* PbNaF₃ in R3c, rhombohedral: r²SCAN lead 6s occupation number per atom 1.8, normalized first moment of the occupied Pb 6s projected density of states about the VBM -4.41 eV, lead 6p occupation number per atom 0.7, normalized first moment of the occupied Pb 6p projected density of states about the VBM -2.86 eV, fluorine 2p occupation number per atom 5.7, normalized first moment of the occupied F 2p projected density of states about the VBM -2.27 eV
* LaIn2Sn in P4/mmm: r²SCAN lanthanum 5d occupation number per atom 2.4, centre of gravity of the occupied La 5d states with respect to the Fermi energy -2.39 eV, lanthanum 4f occupation number per atom 0.2, centre of gravity of the occupied La 4f states with respect to the Fermi energy -1.15 eV, indium 5s occupation number per atom 1.2, centre of gravity of the occupied In 5s states with respect to the Fermi energy -5.12 eV
* CuCd2V2O8 in P-1: r2SCAN+U oxygen 2p occupation number per atom 5.0, normalized first moment of the occupied O 2p projected density of states about the VBM -2.50 eV
* IrRu₆V₅ in Immm, orthorhombic: r²SCAN vanadium 3d occupation number per atom 3.8, centre of gravity of the occupied V 3d states with respect to the Fermi energy -2.68 eV, ruthenium 4d occupation number per atom 7.3, centre of gravity of the occupied Ru 4d states with respect to the Fermi energy -3.24 eV, iridium 5d occupation number per atom 7.8, centre of gravity of the occupied Ir 5d states with respect to the Fermi energy -3.81 eV
* Li4Fe3Cr3Sn2O16 in P1: r2SCAN+U tin 5p occupation number per atom 0.9, normalized first moment of the occupied Sn 5p projected density of states about the VBM -4.43 eV, oxygen 2p occupation number per atom 5.1, normalized first moment of the occupied O 2p projected density of states about the VBM -3.08 eV
* BaAg3As2 in C2/m: r²SCAN barium 5p occupation number per atom 6.0, centre of gravity of the occupied Ba 5p states with respect to the Fermi energy -13.75 eV, silver 4d occupation number per atom 9.9, centre of gravity of the occupied Ag 4d states with respect to the Fermi energy -4.83 eV, arsenic 4s occupation number per atom 1.8, centre of gravity of the occupied As 4s states with respect to the Fermi energy -10.94 eV
* HgZr4(PO4)6 in R-3: r²SCAN mercury 5d occupation number per atom 9.9, normalized first moment of the occupied Hg 5d projected density of states about the VBM -4.95 eV, zirconium 4d occupation number per atom 1.7, normalized first moment of the occupied Zr 4d projected density of states about the VBM -3.92 eV, phosphorus 3p occupation number per atom 1.0, normalized first moment of the occupied P 3p projected density of states about the VBM -5.01 eV
* AlBaSbS₄ in P2₁/m, monoclinic: r2SCAN+rVV10 sulfur 3p occupation number per atom 4.9, normalized first moment of the occupied S 3p projected density of states about the VBM -1.97 eV
* LaNb2Ge2 in I4/mmm: r²SCAN germanium 4s occupation number per atom 1.3, centre of gravity of the occupied Ge 4s states with respect to the Fermi energy -8.91 eV, germanium 4p occupation number per atom 2.9, centre of gravity of the occupied Ge 4p states with respect to the Fermi energy -2.82 eV
* Ni₈V₂Ge in C2/m, monoclinic: r²SCAN vanadium 3d occupation number per atom 3.9, centre of gravity of the occupied V 3d states with respect to the Fermi energy -2.60 eV, nickel 3d occupation number per atom 8.8, centre of gravity of the occupied Ni 3d states with respect to the Fermi energy -2.26 eV, germanium 4s occupation number per atom 1.5, centre of gravity of the occupied Ge 4s states with respect to the Fermi energy -9.93 eV
* Sr2Pt7AlAs3 in I-4m2: r²SCAN platinum 5d occupation number per atom 9.0, centre of gravity of the occupied Pt 5d states with respect to the Fermi energy -3.53 eV, aluminum 3p occupation number per atom 2.1, centre of gravity of the occupied Al 3p states with respect to the Fermi energy -4.89 eV, arsenic 4s occupation number per atom 1.6, centre of gravity of the occupied As 4s states with respect to the Fermi energy -12.01 eV
* VInF₄ in C2/c, monoclinic: r2SCAN+U fluorine 2p occupation number per atom 5.6, normalized first moment of the occupied F 2p projected density of states about the VBM -5.52 eV
* TiHfSbAs in P6₃mc, hexagonal: r²SCAN antimony 5p occupation number per atom 3.7, centre of gravity of the occupied Sb 5p states with respect to the Fermi energy -3.17 eV, arsenic 4s occupation number per atom 1.5, centre of gravity of the occupied As 4s states with respect to the Fermi energy -12.15 eV, arsenic 4p occupation number per atom 3.8, centre of gravity of the occupied As 4p states with respect to the Fermi energy -4.18 eV
* BiRhLa₃ in Cmcm, orthorhombic: r2SCAN+rVV10 lanthanum 5d occupation number per atom 2.1, centre of gravity of the occupied La 5d states with respect to the Fermi energy -1.91 eV, lanthanum 4f occupation number per atom 0.2, centre of gravity of the occupied La 4f states with respect to the Fermi energy -1.72 eV, rhodium 4d occupation number per atom 8.3, centre of gravity of the occupied Rh 4d states with respect to the Fermi energy -2.79 eV
* GdPd2O4 in I41/a: r²SCAN oxygen 2p occupation number per atom 4.9, centre of gravity of the occupied O 2p states with respect to the Fermi energy -3.30 eV
* NaZnMoO4(OH) in Pnma: r²SCAN hydrogen 1s occupation number per atom 0.3, normalized first moment of the occupied H 1s projected density of states about the VBM -6.04 eV
* PaOI in R3̄m, rhombohedral: r2SCAN+rVV10 iodine 5p occupation number per atom 5.1, normalized first moment of the occupied I 5p projected density of states about the VBM -4.05 eV
* Cu₄PtPd in Cmcm, orthorhombic: r²SCAN palladium 4d occupation number per atom 9.5, centre of gravity of the occupied Pd 4d states with respect to the Fermi energy -2.80 eV, platinum 5d occupation number per atom 9.3, centre of gravity of the occupied Pt 5d states with respect to the Fermi energy -3.04 eV, copper 3d occupation number per atom 9.8, centre of gravity of the occupied Cu 3d states with respect to the Fermi energy -2.43 eV
* NiV2F12 in P-1: r2SCAN+U+rVV10 nickel 3d occupation number per atom 8.1, normalized first moment of the occupied Ni 3d projected density of states about the VBM -1.45 eV, vanadium 3d occupation number per atom 2.6, normalized first moment of the occupied V 3d projected density of states about the VBM -4.53 eV, fluorine 2p occupation number per atom 5.5, normalized first moment of the occupied F 2p projected density of states about the VBM -2.93 eV
* Al₄Cu₄La₃ in I4̄3m, cubic: r²SCAN lanthanum 5d occupation number per atom 2.3, centre of gravity of the occupied La 5d states with respect to the Fermi energy -1.81 eV, lanthanum 4f occupation number per atom 0.1, centre of gravity of the occupied La 4f states with respect to the Fermi energy -1.55 eV, copper 3d occupation number per atom 9.7, centre of gravity of the occupied Cu 3d states with respect to the Fermi energy -3.30 eV
* Rb2NbI6 in C2/m: r2SCAN+rVV10 rubidium 4p occupation number per atom 6.0, normalized first moment of the occupied Rb 4p projected density of states about the VBM -11.05 eV, niobium 4d occupation number per atom 3.9, normalized first moment of the occupied Nb 4d projected density of states about the VBM -2.93 eV, iodine 5p occupation number per atom 5.4, normalized first moment of the occupied I 5p projected density of states about the VBM -2.39 eV
* CeCoCd in Cmcm: r²SCAN cerium 5d occupation number per atom 2.9, centre of gravity of the occupied Ce 5d states with respect to the Fermi energy -2.31 eV, cerium 4f occupation number per atom 1.1, centre of gravity of the occupied Ce 4f states with respect to the Fermi energy -1.12 eV, cobalt 3d occupation number per atom 7.9, centre of gravity of the occupied Co 3d states with respect to the Fermi energy -1.83 eV
* InAu₂Sb in Amm2, orthorhombic: r²SCAN antimony 5s occupation number per atom 1.8, centre of gravity of the occupied Sb 5s states with respect to the Fermi energy -9.15 eV, antimony 5p occupation number per atom 3.3, centre of gravity of the occupied Sb 5p states with respect to the Fermi energy -3.62 eV
* BaSrMgAsP in Cmc21: r2SCAN+rVV10 barium 5p occupation number per atom 6.0, normalized first moment of the occupied Ba 5p projected density of states about the VBM -12.87 eV, arsenic 4s occupation number per atom 1.8, normalized first moment of the occupied As 4s projected density of states about the VBM -9.43 eV, arsenic 4p occupation number per atom 5.0, normalized first moment of the occupied As 4p projected density of states about the VBM -1.29 eV
* PuTlLi₂O₆ in R3, rhombohedral: r²SCAN thallium 6s occupation number per atom 0.8, normalized first moment of the occupied Tl 6s projected density of states about the VBM -5.38 eV, thallium 6p occupation number per atom 0.7, normalized first moment of the occupied Tl 6p projected density of states about the VBM -3.26 eV, plutonium 6d occupation number per atom 1.7, normalized first moment of the occupied Pu 6d projected density of states about the VBM -3.29 eV
* NaLiGe2F6 in C2/c: r²SCAN germanium 4s occupation number per atom 1.6, normalized first moment of the occupied Ge 4s projected density of states about the VBM -3.89 eV, germanium 4p occupation number per atom 1.0, normalized first moment of the occupied Ge 4p projected density of states about the VBM -3.40 eV, fluorine 2p occupation number per atom 5.6, normalized first moment of the occupied F 2p projected density of states about the VBM -4.13 eV
* CuSrTe₂Se₄ in I4̄2m, tetragonal: r2SCAN+rVV10 copper 3d occupation number per atom 9.7, centre of gravity of the occupied Cu 3d states with respect to the Fermi energy -2.08 eV, tellurium 5s occupation number per atom 1.9, centre of gravity of the occupied Te 5s states with respect to the Fermi energy -11.37 eV, tellurium 5p occupation number per atom 3.7, centre of gravity of the occupied Te 5p states with respect to the Fermi energy -3.49 eV
* Zr6SnTe in Pm-3: r²SCAN zirconium 4d occupation number per atom 3.2, centre of gravity of the occupied Zr 4d states with respect to the Fermi energy -1.46 eV, tin 5s occupation number per atom 1.3, centre of gravity of the occupied Sn 5s states with respect to the Fermi energy -8.19 eV, tin 5p occupation number per atom 3.0, centre of gravity of the occupied Sn 5p states with respect to the Fermi energy -2.95 eV
* YSc2ZnO in P4/mmm: r²SCAN oxygen 2p occupation number per atom 4.9, centre of gravity of the occupied O 2p states with respect to the Fermi energy -6.94 eV
* CuLa₄LiO₈ in Cmmm, orthorhombic: r²SCAN oxygen 2p occupation number per atom 4.9, normalized first moment of the occupied O 2p projected density of states about the VBM -2.19 eV
* Ga₇Co₅Y in Imm2, orthorhombic: r²SCAN yttrium 4d occupation number per atom 2.4, centre of gravity of the occupied Y 4d states with respect to the Fermi energy -2.95 eV, cobalt 3d occupation number per atom 7.8, centre of gravity of the occupied Co 3d states with respect to the Fermi energy -2.33 eV, gallium 4s occupation number per atom 1.1, centre of gravity of the occupied Ga 4s states with respect to the Fermi energy -6.96 eV
* SnInRh₄Ba₂ in P3̄m1, trigonal: r²SCAN barium 5p occupation number per atom 6.0, centre of gravity of the occupied Ba 5p states with respect to the Fermi energy -13.52 eV, rhodium 4d occupation number per atom 8.6, centre of gravity of the occupied Rh 4d states with respect to the Fermi energy -1.96 eV, indium 5s occupation number per atom 1.3, centre of gravity of the occupied In 5s states with respect to the Fermi energy -6.08 eV